* hydroxylated monoclinic HfO2(-111), with 2.3 terminal OH and 2.3 bridging OH per nm², Hf atom (bonded to 4 O, and to 2 O of the surface) of intact adsorbed Hf(OiPr)4, coverage 0.57 per nm²: HSE06 ΔSCF on r2SCAN+rVV10 geometries (remark: its lab check passed, but had no case like this; its calibration, in a metal, may not carry over; less sure for a transition metal in a compound) Hf 4f7/2 binding energy (referenced to the vacuum level of the adsorbate-free surface, calibrated to one measured line) 21.10 eV
* hydroxylated wurtzite ZnO(10-10), with 3.0 terminal OH, 3.0 bridging OH and 3.0 H2O per nm², Hf atom (in C6H18HfN3; bonded to 3 N, and to 2 O of the surface) of the adsorbed product of the step O-H* + Hf(NMe2)4 → O-Hf(NMe2)3* + HNMe2, coverage 0.75 per nm²: PBEsol ΔSCF on r2SCAN+rVV10 geometries (remark: its lab check passed, but had no case like this; its calibration, in a metal, may not carry over; the product may have lower forms; less sure for a transition metal in a compound) Hf 4f7/2 binding energy (referenced to the vacuum level of the adsorbate-free surface, calibrated to one measured line) 19.57 eV
* ZrO2(001) (monoclinic, hydroxylated, bridging OH at 7.5 nm⁻²), Hf atom (in C6H18HfN3; bonded to 3 N, and to 3 O of the surface) of the adsorbed product of the step O-H* + Hf(NMe2)4 → O-Hf(NMe2)3* + HNMe2, at a coverage of 0.93/nm²: HSE06 ΔSCF on r2SCAN+rVV10 geometries (remark: its lab check passed, but had no case like this; its calibration, in a metal, may not carry over; the product may have lower forms; less sure for a transition metal in a compound) Hf 4f7/2 binding energy (referenced to the vacuum level of the adsorbate-free surface, calibrated to one measured line) 20.41 eV